Computed values

We ran r2SCAN on V4ZnAl in P4/mmm and found that its unscreened plasma energy of free electrons is 2.61 eV, its least unscreened plasma energy over polarisations is 0.96 eV, its lowest plasmon is 17.96 eV, its sunlight absorbed by an opaque piece is 43 %, its daylight through a 10 nm film is 16 % and its width of hyperbolic range is 0.00 eV.